Calculated properties

1. FrYO$_2$ (space group P6$_3$/mmc): HISS calculated electronic band gap 4.63 eV
2. Sn$_4$S$_2$OSe$_3$Te$_2$ (space group Pm): r²SCAN average DOS within approximately ±0.4 eV of the Fermi level 0.212 states/eV per atom
3. SnGe11 (space group C222), neutral Ge interstitial, 24-atom cell: PBEsol average DOS within approximately ±0.4 eV of the Fermi level 0.281 states/eV per atom
4. ordered Si$_{0.5}$Sn$_{0.5}$ (space group C2): optB88-vdW calculated smallest valence-to-conduction band gap at the same k-point 0.673 eV
5. C15 TiCo$_2$, point defect $\mathrm{La_{Ti}}$, 1 in 8: r²SCAN average DOS within approximately ±0.4 eV of the Fermi level 1.294 states/eV per atom
6. AgCuAl$_2$Te$_4$ (space group I$\bar{4}$2m): SOGGA (remark: doubtful) static dielectric constant κ 11.8
7. MgLa$_3$Pt$_2$AuIn$_2$ (space group Amm2), (110) surface plane, 8.0 Å film: PBEsol average DOS within approximately ±0.2 eV of the Fermi level 0.754 states/eV per atom
8. alpha-silver gallate (space group R$\bar{3}$m), point defect $\mathrm{Pd_{Ga}}$, 1 in 7: r²SCAN net spin magnetization integrated over the cell 0.935 μ_B, highest spin magnetic moment among all atomic sites 0.572 μ_B
9. ScBi$_2$SbSe$_6$ (space group Cm): rVV10 average electron effective mass 0.26 m₀
10. In$_4$GaAs$_2$Sb$_3$ (space group Imm2), (100) surface plane, 4.4 Å film: r²SCAN conduction band minimum below the vacuum level 3.90 eV
11. Ga$_6$NP$_2$As$_3$ (space group C2), point defect $\mathrm{As_{i}}^{0}$, 36-atom cell, from the pure elements: GAM (remark: doubtful: it includes the strain energy of another functional's geometry) defect formation energy 4.18 eV
12. Mg$_2$CdZn$_2$Se$_5$ (space group P1), point defect $\mathrm{V_{Mg}}^{0}$ (site 2 of 2), 30-atom cell, from the pure elements: HSE06 (remark: doubtful: it includes the strain energy of another functional's geometry) defect formation energy 5.83 eV